Calculated properties

Formula  Symmetry  Case  Method  Remark  Result
Ca3Ni7B2  R-3m  r2SCAN structure  PBEsol + Boltzmann transport with a constant mean free path  the same calculation in r2SCAN missed its lab check; so anisotropic that a polycrystal's value can lie far from the mean  low-field ordinary Hall constant at 295 K for a field applied along the a direction (positive if hole-like) -12.4 ×10⁻¹⁰ m³/C; low-field ordinary R$_{H}$ (295 K, H ∥ c) 0.998 ×10⁻¹⁰ m³/C; orientation-averaged normal Hall coefficient at 295 K (low field, negative for n-type conduction) -7.96 ×10⁻¹⁰ m³/C
4H-silicon carbide  -  Si vacancy, 4H phase, silicon k position, q = +2, orientation-averaged, no scattering by free electrons or holes  PBEsol (partly with r²SCAN force constants) + T-matrix and Boltzmann transport  the same calculation in r2SCAN missed its lab check on dopants that give free carriers; the defect's scattering is probably a little low; the change in the bonds probably reaches beyond the atoms calculated; rough, as its electronic state depends on the k-points; a lower structure may have been missed; this charge state may not be the stable one; sensitive to a small gap between the defect's levels  300 K lattice thermal conductivity at a defect density of 1E17 cm-3 423 W m⁻¹ K⁻¹; lattice thermal conductivity at 300 K for a defect concentration of 1 × 10¹⁸ cm⁻³ 405 W m⁻¹ K⁻¹; phononic thermal conductivity at 300 K with 1 × 10¹⁹ defects per cubic centimetre 300 W m⁻¹ K⁻¹; lattice thermal conductivity κ$_{L}$ (300 K, 1e20 defects/cm³) 131 W m⁻¹ K⁻¹
molybdenum  Im$\bar{3}$m  pure shear stress on the (110) plane in the [1$\bar{1}$0] direction  PBEsol  -  τ$_{true}$ at shear strain γ = 17.5% 18.4 GPa; τ$_{true}$ at shear strain γ = 18.4% 17.8 GPa; τ$_{true}$ at shear strain γ = 19.2% 16.9 GPa; τ$_{true}$ at shear strain γ = 21% 14.9 GPa
reaction Ru(acac)3(g) + 24 O3(g) → Ru(s) + 15 CO2(g) + 21/2 H2(g) + 24 O2(g)  -  acac: acetylacetonate  ωB97M(2) with measured sublimation enthalpies  the same calculation in ωB97M-V missed its lab check  ΔH$_{rxn}$(298 K) -93.52 eV
InGaZnO$_{4}$ (amorphous)  -  O atom (bonded to 1 In and 2 Zn at 1.89 to 2.03 Å), quenched sample no. 4, free of defects  r2SCAN  such values missed their lab check; a learned potential made the glass  ¹⁷O quadrupole coupling C_Q (eQV_zz/h) 5.44 MHz; η (EFG) 0.63
amorphous HfO2 with 6.7 OH per nm²  -  reaction O-H* + Hf(MeCp)2Me(OMe) → O-Hf(MeCp)2(OMe)* + CH4 (Hf(MeCp)2Me(OMe) = methoxo(methyl)bis(methylcyclopentadienyl)hafnium) at a full inhibitor layer of acetylacetone (enol) (bound by Hacac + OH* → C5H7O2* + H2O; 3.3 per nm²), 1.19 nm² cell, gas at 10 Pa  transition-state theory on rev-vdW-DF2//r²SCAN+rVV10  not checked against measurements; a higher saddle may lie on the way; a spectator ligand has slipped on or left its metal; a surface atom is drawn up, over an unknown barrier; an unconfirmed saddle; one patch of a glass that a learned potential made; with estimated vibrations  log k (base 10, k in s⁻¹) for the surface reaction from the adsorbed state at 250 °C -15.8
beta-gallium oxide  -  arsenic substituting for gallium (As$_{Ga}$), direction-averaged, octahedral Ga position, defect charge +2, N$_{defect}$ = 1 x 10^20 cm^-3, carrier scattering of phonons omitted  HSE06 (partly with r²SCAN force constants) + T-matrix and Boltzmann transport  the same calculation in r2SCAN missed its lab check on dopants that give free carriers; the defect's scattering is probably a little low  κ$_{L}$ (300 K, defect IFC perturbation only) 15.0 W m⁻¹ K⁻¹
zinc-blende SiGe  F$\bar{4}$3m  nitrogen substituting for silicon (N$_{Si}$), an ordered alloy, charge 0, spin 1/2, about Td symmetry, nucleus: N with 4 Ge at 2.11 to 2.13 Å, part of the defect, 2.11 Å from the atom with the most spin  r²SCAN on HSE06 geometries  -  e²Qq/h (¹⁴N) 0.00 MHz; Voronoi atomic spin population ρ 0.086 electrons